With GGA-PBEsol, we obtain for L12 Pt₃Ga (Pm3̄m, #221) (-0.75% uniaxial strain parallel to [111]) a density of electronic states g(E) within roughly 0.2 eV on either side of the Fermi level of 0.621 states/eV per atom, a mean Fermi speed of 3.550 10⁵ m/s, a strain-induced change in total energy of 0.789 meV per atom and an axial stress under uniaxial loading (tensile positive) of -2.241 GPa.